Within PBEsol, Ti4NiPd (space group Cmmm) is found to have a volume of 14.9 Å³ per atom.
Within PET-OMAD-S (machine-learned potential), AuCu$_{5}$In$_{2}$ (space group No. 139) is found to have a volume of 14.4 Å³ per atom.